Calculated properties

ordered Mg0.5Cd0.25Zn0.25Se in P-4m2, tetragonal by DFT-PBEsol (remark: without LO-TO splitting) => maximum zone-center phonon frequency (no LO-TO splitting) 327 cm^-1
RuPt in P4/mmm, tetragonal, sheared by +2.25% between the [100] and [001] axes by PET-OMAD-S (machine-learned potential) (remark: without LO-TO splitting) => maximum zone-center phonon frequency (no LO-TO splitting) 210 cm^-1
ordered Sr2Zn0.5Cd0.5 in Cmmm, orthorhombic by DFT-PBEsol => transverse wave speed c_T in a polycrystalline solid 1.871 km s⁻¹, Debye characteristic temperature from elastic data 185.1 K
ScGaAlN3 in Imm2, orthorhombic by PET-OMat-S (machine-learned potential) => volume 10.0 A^3/atom
LiAlI4 in I-4, tetragonal by HSEsol => calculated energy band gap 4.62 eV
Hf2PbSiO8 in Cmm2, orthorhombic by PET-OMat-S (machine-learned potential) (remark: without LO-TO splitting) => maximum zone-center phonon frequency (no LO-TO splitting) 765 cm^-1
RhAl3 in P63/mmc by PBEsol+DMFT => max. long-lived d moment (PM state) 0.000 μB, maximum short-time (τ = 0) d-shell moment 1.109 μB, ratio of the quasiparticle effective mass to the band mass 1.016
Ir3Si in I4/mcm, tetragonal by DFT-PBEsol => 300 K lattice-scattering resistivity in the basal plane 86.91 micro-ohm cm, e-ph resistivity at 300 K (I ∥ c) 63.76 micro-ohm cm, electron-phonon coupling parameter 0.461, electron mean free path at 300 K 3.258 nm